[r²SCAN] cubic Pd (Fm-3m), one phosphorus atom captured by a single vacancy (remark: not checked against measurements; run without spin, though r2SCAN would give the crystal moments): log10 of the vacancy-to-host-atom ratio at which half of the phosphorus is trapped at 100 °C = -14.5, log10 of the vacancy-to-host-atom ratio at which half of the phosphorus is trapped at 400 °C = -8.9, log10 of the vacancy-to-host-atom ratio at which half of the phosphorus is trapped at 800 °C = -6.3